Compound  System  Functional  Remark  Result
amorphous SiO2 with an areal OH density of 4.1 groups/nm²  reaction O-H* + SiMe3(NEt2) → O-SiMe2(NEt2)* + CH4 (first ligand exchange), A = 1.45 nm² per surface cell  rev-vdW-DF2//r2SCAN+rVV10  r2SCAN+rVV10 missed its lab check on barriers; one patch of a glass that a learned potential made  barrier height referenced to the adsorbed state 1.42 eV; transition state energy with respect to the isolated reactants 0.43 eV; reverse barrier from the adsorbed products 2.27 eV; overall activation energy, largest rise from any state to a later one, with desorption included 1.42 eV
silicon (100)-(2×1) with a single chlorine on each dimer atom  etch step Cl2(g) → Cl (near the surface, with no covalent bond to it) + Cl (on a further Si), with none of the surface's bonds parted (the first reaction of Cl2 near the Si-Ge back bond of (*Ge)SiCl3; once the site has reacted with 2 Cl2; Ge in place of three of the site's Si neighbours), surface area of 1.18 nm² per cell  HSE06-D3(BJ)//r2SCAN+rVV10  r2SCAN+rVV10 missed its lab check on barriers; a higher saddle may lie on the way; another bond may react more easily; includes the strain of a crowded layer  E(TS) − E(adsorbed state) 1.58 eV; TS energy relative to separated reactants 1.36 eV; max_(i<j) (E_j − E_i) along the reaction path 1.58 eV